{"formula": "Na2ZnH4", "sg": "Pmn21", "xc": "PBE", "magnetic moment [Bohr magnetons per atom]": 0.00}
{"formula": "orthorhombic PtLaKO₃", "sg": "Pmmn", "xc": "r2SCAN", "magnetic moment [Bohr magnetons per atom]": 0.00}
{"formula": "Cs2TeI6", "sg": "Fm-3m", "xc": "r2SCAN+rVV10", "magnetic moment [Bohr magnetons per atom]": 0.00}
{"formula": "Ag2BaMnV2O8", "sg": "P-3", "xc": "r2SCAN+U", "remark": "the magnetic order is undecided", "magnetic moment [Bohr magnetons per atom]": 0.36}
{"formula": "LiBrF6", "sg": "Fm-3m", "xc": "r2SCAN", "magnetic moment [Bohr magnetons per atom]": 0.00}
{"formula": "CaAl2P2", "sg": "R-3m", "xc": "HSE06", "magnetic moment [Bohr magnetons per atom]": 0.00}
{"formula": "rhombohedral InAsF₆", "sg": "R3̄", "xc": "r2SCAN", "magnetic moment [Bohr magnetons per atom]": 0.00}
{"formula": "LiBC", "sg": "P-6m2", "xc": "PBE", "magnetic moment [Bohr magnetons per atom]": 0.00}